DFT results

trigonal ordered Ge0.25Si0.75O2 (P312), P312 atomic arrangement with 38% mixed pairs by DFT (r2SCAN) → energy difference ΔE with respect to the P3 ordered configuration -0.693 meV per atom